hexagonal Ru (#194), Al-O pair (Al on Ru's site and interstitial O), cell with 96 lattice sites, defect–defect distance 3.15 Å, 2 bridging host atoms, O 4-fold coordinated to Ru by r2SCAN meta-GGA → shortest O-Ru distance 1.88 Å